Calculated properties

layered hexagonal (held flat) ZnO with Ge on 2.08% of the cation sites and compensating vacancies on 2.08% of the cation sites, stress-free, one quasi-random Zn46GeO48 cell; PBEsol (remark: the same calculation in HSE06 missed its lab check); computed E_gap (counting any defect levels): 0.64 eV
layered hexagonal (held flat) AlN with Zn on 16.7% of the cation sites and Si on 16.7% of the cation sites, clamped to the wurtzite phase's (0001) plane at 0% biaxial strain, one quasi-random Al32Zn8Si8N48 cell; HSE06 on r²SCAN+rVV10 geometries (remark: this method missed its lab check); computed E_gap (counting any defect levels): 3.96 eV